alpha-quartz silicon dioxide, V(O)–C(Si), charge +1, spin 1/2, about C1 symmetry, nucleus: O with 1 C at 1.28 Å and 1 Si at 1.71 Å, 3.62 Å from the atom with the most spin by r2SCAN on HSE06 geometries (remark: this charge is never the stable one; in a test radical the isotropic part was over 25% off the all-electron value) -> isotropic ¹⁷O hyperfine coupling a -6.90 MHz, axial ¹⁷O hyperfine coupling b (A∥ = a + 2b) -1.28 MHz
copper dialuminide (CuAl₂) (I4/mcm), one S atom captured by the Al monovacancy, S coordinated by 4 Al and 2 Cu, vacancy formation energy included, S from H₂S releasing H₂, removed Al referenced to elemental Al by DFT (r2SCAN) (remark: not checked against measurements) -> solution energy (without zero-point energy) 0.66 eV, solution energy (with zero-point energy) 0.57 eV
Ge(110), with one H on each top Ge atom, etch step (*Ge)(*GeH)GeF2 + HF(g) → (*Ge)GeF3 + *GeH2 (HF breaking the Ge-Ge chain bond; once the site has reacted with 1 HF), 1.36 nm² cell by r2SCAN+rVV10 -> Ge-F distance at the transition state (a bond that the reaction forms) 2.00 Å, Ge-H distance at the transition state (a bond that the reaction forms) 1.83 Å, F-H distance at the transition state (a bond that the reaction breaks) 1.16 Å, Ge-Ge distance at the transition state (a bond that the reaction breaks) 2.98 Å, lower bound on the transition state's imaginary frequency 759 cm-1
the gas-phase reaction AlH2(dmap) → AlH2(CH3NCH2CH(CH3)O) + CH3, dmap: 1-dimethylamino-2-propoxide by a collision-limit estimate on ωB97M(2)//PBE0-D3(BJ) with Lindemann falloff (remark: not checked against measurements) -> log10 of an upper bound on the rate constant in s⁻¹ (300 °C, in 100 Pa of N2) -10.8
2H-WS2 (P63/mmc), Si on S's site by hybrid DFT (HSE06) -> highest stable charge 0.00 e, lowest stable charge -2 e
the gas-phase dissociation MgCp(SMe)⁻ → Mg(SMe)⁻ + Cp by ωB97M-V//ωB97X-D3(BJ) (remark: not checked against measurements) -> dissociation energy at 0 K 2.35 eV
the reaction Al(CH3CH(CH2)CH3)2(Me-amd)* → Al(CH3CH(CH2)CH3)(Me-amd)* + CH3CH(CH2)CH3* on Al/Ni-terminated NiAl(110), Me-amd: N,N'-dimethylacetamidinate by harmonic transition-state theory on optB88-vdW//rev-vdW-DF2 (remark: the same calculation in rev-vdW-DF2 missed its lab check on barriers) -> log10 of the forward rate constant in s⁻¹ (200 °C) 10.4, log10 of the forward rate constant in s⁻¹ (300 °C) 10.9, log10 of the forward rate constant in s⁻¹ (400 °C) 11.3, log10 of the backward rate constant in s⁻¹ (300 °C, per site at unit coverages) 7.9, log10 of the reaction probability per collision from the gas (300 °C) 0.0
tetragonal (P42/nmc) HfO2 with Al on 6.25% of the cation sites and compensating vacancies on 1.56% of the O sites, stress-free, one quasi-random Hf30Al2O63 cell by hybrid DFT (HSE06) (remark: not checked against measurements; the tetragonal cell is distorted, and is tetragonal only on average) -> shortest edge of the pseudocubic cell 5.061 Å, middle edge of the pseudocubic cell 5.062 Å, longest edge of the pseudocubic cell 5.180 Å
N₂H₄* → 2 NH₂* on Mo(321) by harmonic transition-state theory on RPBE//rev-vdW-DF2 -> log10 of the forward rate constant in s⁻¹ (200 °C) 12.9, log10 of the forward rate constant in s⁻¹ (300 °C) 13.1, log10 of the forward rate constant in s⁻¹ (400 °C) 13.1, log10 of the backward rate constant in s⁻¹ (300 °C, per site at unit coverages) -18.5, log10 of the reaction probability per collision from the gas (300 °C) 0.0
ruthenium aluminide (RuAl) (Pm-3m), chromium on a ruthenium site at an antiphase domain boundary lying on (110), shift vector 1/2[1-11], laterally offset from the ideal fault structure by DFT (r2SCAN) -> distance from Cr to its nearest atom (on the site nearest the fault plane) 2.587 Å, distance from Cr to its nearest atom (far from the fault) 2.659 Å, relaxation volume (far from the fault) 2.1 Å³
amorphous In-Ga-Zn oxide (In:Ga:Zn = 2:1:2), In atom (with a share of the trapped electrons; neighbours O at 2.18, 2.21, 2.21, 2.34 and 2.36 Å; nearest metal In at 2.90 Å; 2.64 Å from the defect) at interstitial H (charge -1; as a hydroxyl; nearest metals In at 2.6 Å, In at 2.6 Å, Zn at 2.7 Å, Zn at 2.8 Å and Zn at 3.0 Å) by r2SCAN ΔSCF (remark: not checked against measurements; a learned potential made the glass; it may ionize in a larger cell; metals trap two of the electrons, and in HSE06 such forms are almost never as stable as charge +1; includes a lasting rearrangement of the glass; without the cell's charged background, about 0.2 eV higher per unit of positive charge) -> core-level In 3d binding-energy shift (relative to its element's mean in the defect-free film) -0.47 eV
bare NiSi(010), in the setting Pnma, whose b is the shortest axis, Cl atom (bonded to Zr, and to Ni of the surface) of intact adsorbed ZrCl4, coverage 0.89 per nm² by r2SCAN+rVV10 (remark: the thin slab distorts; the surface is metastable, as it has a lower form; a bond of the surface opens) -> bond length Cl-Zr 2.48 Å, bond length Cl-Ni (to the surface) 2.33 Å, height above the adsorbate-free surface's top heavy atom 2.4 Å
B-doped 3C-SiC (F-43m) with 6.25% of the C sites substituted (3.0×10²¹ cm⁻³), periodic charge-neutral doping, pristine r2SCAN lattice constants, SOC not included by HSE06 on r2SCAN geometries (remark: not checked against measurements) -> shift on doping of the lowest level into which the conduction band edge splits 0.122 eV, spectral weight of the lowest level into which the conduction band edge splits 67 %, shift on doping of the second-lowest level into which the conduction band edge splits 0.193 eV, spectral weight of the second-lowest level into which the conduction band edge splits 32 %
0.25 ML O(hcp)-(2×2)/Ru(0001) + 7.9 Cl(ads) per nm², reaction HCl(g) → Cl(surface) + 1/2 H2(g), 1.01 nm² supercell by rev-vdW-DF2//r2SCAN+rVV10 (remark: r2SCAN+rVV10 missed its lab check) -> mean reaction energy (from zero up to this coverage) -1.01 eV
a-Si₃N₄ with 4.3 NH₂/nm² and 4.3 NH/nm², reaction [C2H3O2]* + WF6 → F* + [C2H3O2]WF5 at a full inhibitor layer of acetic acid (bound by AcOH + NH2* → C2H3O2* + NH3; 4.3 per nm²), surface cell area 1.16 nm² by HSE06-D3(BJ)//r2SCAN+rVV10 (remark: not checked against measurements; its edge-sharing tetrahedra may be unusually reactive; one patch of a glass that a learned potential made; the by-product is still bonded; the slab has a lower form) -> reaction energy (from the separated reactants to an intermediate that still holds the by-product) 0.97 eV
low-density a-InGaZnO₄ (ρ = 5.24 g/cm³), O atom (neighbours Ga at 1.84 Å (which has 4 O), Zn at 1.91 Å (4 O), Zn at 2.01 Å (3 O); 3.02 Å from the defect) at interstitial H (charge -1; as H on metal; nearest metals Zn at 1.7 Å, Zn at 1.8 Å, Ga at 3.3 Å, In at 3.5 Å and In at 3.6 Å) by r2SCAN ΔSCF (remark: not checked against measurements; a learned potential made the glass; usually not the lowest form at this charge; includes a lasting rearrangement of the glass; without the cell's charged background, about 0.2 eV higher per unit of positive charge) -> core-level O 1s binding-energy shift (relative to its element's mean in the defect-free film) 0.22 eV
polar orthorhombic (Pca21) Hf₀.₅Zr₀.₅O₂ with Ti on 6.25% of the cation sites, (111) film, +2% biaxial strain, Hf₁₅Zr₁₅Ti₂O₆₄ SQS cell, homogeneous polarization switching via the tetragonal phase by HSE06 on r2SCAN+rVV10 geometries -> calculated band gap (at the transition state) 4.79 eV
free pair of neutral titanium and krypton atoms, b = 0 trajectory on the lowest electronic state found, as a function of relative translational energy by scalar-relativistic PBE0 (remark: not checked against measurements) -> distance of closest approach (at 1000 eV) 0.553 Å, distance of closest approach (at 3000 eV) 0.3838 Å
amorphous mixed oxide of indium, gallium and zinc in the atomic proportions 3:2:1, Ga atom (bonded to 5 O; to 6 O without the defect; 2.37 Å from the defect) at an O vacancy (charge 0; the missing O was bonded to 2 In and 2 Ga; nearest metals In at 1.9 Å, Ga at 2.2 Å, In at 2.3 Å, Ga at 2.4 Å and In at 2.9 Å) by DFT (r2SCAN) (remark: not checked against measurements; a learned potential made the glass; with the core hole its sign may differ) -> initial-state Ga 1s binding-energy shift (relative to its element's mean in the defect-free film) -0.25 eV, initial-state Ga 1s binding-energy shift (relative to the same atom without the defect) 0.22 eV
step in which adsorbed CoCl₂ and adsorbed H react to give adsorbed CoCl and adsorbed HCl on Co/Si-terminated CoSi₂(110) by harmonic transition-state theory on optB88-vdW//rev-vdW-DF2 (remark: the same calculation in rev-vdW-DF2 missed its lab check on barriers) -> log10 of the forward rate constant in s⁻¹ (200 °C, per site at unit coverages) -2.3, log10 of the forward rate constant in s⁻¹ (300 °C, per site at unit coverages) 0.8, log10 of the forward rate constant in s⁻¹ (400 °C, per site at unit coverages) 3.0, log10 of the backward rate constant in s⁻¹ (300 °C, per site at unit coverages) 2.1
amorphous mixed oxide of indium, gallium and zinc in the atomic proportions 1:3:6, O atom (bonded to 1 Ga and 3 Zn; 2.90 Å from the defect) at interstitial H (charge +1; as a hydroxyl; nearest metals Zn at 2.5 Å, Zn at 2.5 Å, Zn at 2.5 Å, In at 2.6 Å and Zn at 3.1 Å) by DFT (r2SCAN) (remark: such values missed their lab check; a learned potential made the glass; the sign means little, as η is near 1) -> quadrupole coupling C_Q of ¹⁷O 1.55 MHz, field-gradient asymmetry η 0.95
the gas-phase dissociative ionization e⁻ + Co(OAc) → Co⁺ + OAc + 2 e⁻ by r2SCAN-D4//ωB97X-D3(BJ) (remark: not checked against measurements) -> thermochemical threshold energy at 0 K 11.51 eV
Si(001) 2×1 surface without co-adsorbates, reaction Cl* + H* → HCl(g) (recombinative desorption) at neighbouring atoms of two dimers in one row (Si-Cl and C-H), 2.36 nm² supercell by RPBE//r2SCAN+rVV10 (remark: not checked against measurements; a state with two lone dangling bonds may have a lower, spin-polarized form; other bonds change too; the surface rearranged as it relaxed) -> reaction energy (to the separated products) 2.21 eV, reaction energy (to the adsorbed products, before desorption) 2.30 eV, desorption energy of the gaseous product -0.09 eV
zinc (Zn) (P6₃/mmc), 1/3[2-1-10](0001) slip by RPBE on r2SCAN geometries (remark: not checked against measurements) -> unstable stacking fault energy (relaxed only along the normal) 201 mJ/m²
beryllium- and silicon-codoped wurtzite GaN, with 12.5% and 12.5% of cation sites occupied, respectively, fully relaxed, single Ga₃₆Be₆Si₆N₄₈ SQS by r2SCAN+rVV10 -> effective coordination number of N 3.8, mean bond length of N 1.884 Å
amorphous mixed oxide of indium, gallium and zinc in the atomic proportions 2:1:3, Zn atom (bonded to 4 O; 3.91 Å from the defect) at an O vacancy (charge 0; the missing O was bonded to 1 In, 2 Ga and 1 Zn; nearest metals Ga at 1.5 Å, In at 1.9 Å, Zn at 2.0 Å, Ga at 2.4 Å and In at 3.2 Å) by DFT (r2SCAN) (remark: such values missed their lab check; a learned potential made the glass) -> quadrupole coupling C_Q of ⁶⁷Zn -29.5 MHz, field-gradient asymmetry η 0.83
amorphous HfO2 with 6.7 OH per nm², (cyclopentadienyl)tris(dimethylamido)hafnium adsorbed on a full inhibitor layer of 2,2,6,6-tetramethyl-3,5-heptanedione (enol) (bound by Hthd + OH* → C11H19O2* + H2O; 1.7 per nm²), less one molecule per cell,, 1.19 nm² cell by transition-state theory on rev-vdW-DF2//r2SCAN+rVV10 (remark: not checked against measurements; one patch of a glass that a learned potential made; with estimated vibrations) -> Arrhenius activation energy of molecular desorption (250 °C) 0.80 eV, log10 of the rate constant of molecular desorption in s⁻¹ (150 °C) 9.6, log10 of the rate constant of molecular desorption in s⁻¹ (250 °C) 11.4, log10 of the rate constant of molecular desorption in s⁻¹ (350 °C) 12.6
gas-phase dissociative electron attachment e⁻ + SiMe2Ph → SiMe2⁻ + Ph by PBE0-D3(BJ)//ωB97X-D3(BJ) (remark: not checked against measurements) -> thermochemical threshold energy at 0 K 2.77 eV
the gas-phase dissociation SiH3O⁻ → SiH3⁻ + O, parent molecule: siloxy radical by ωB97M-V//ωB97X-D3(BJ) (remark: not checked against measurements) -> dissociation energy at 0 K 6.37 eV
isolated Al adatom on Al(111) with 0.25 ML of Si substituted into the surface layer by r2SCAN+rVV10 (remark: this method missed its lab check on metal adatoms; the added element's arrangement is assumed) -> adsorption energy from the free atom (negative if bound) -3.068 eV
S segregated at the Σ5 (210)[001] symmetric tilt grain boundary in fcc Cu, 1 solute atom per 0.86 nm² by DFT (r2SCAN) (remark: this method missed its lab check) -> segregation energy from a substitutional site in bulk Cu (negative if bound) (most stable site) -1.16 eV
unsupported 5-cation-layer ZrO₂ (101) slab cleaved from the tetragonal P42/nmc phase, indexed in a 3.6 × 3.6 × 5.2 Å basis, double-sided H₂O adsorption, 4 per side per 45 Å² cell by LDA on r2SCAN+rVV10 geometries (remark: the same calculation in r2SCAN+rVV10 missed its lab check) -> surface energy (mean of both faces, relative to the crystal and free H2O at 0 K) -0.65 J/m2, energy change from the bare film (per H2O taken up, negative if favorable) -1.463 eV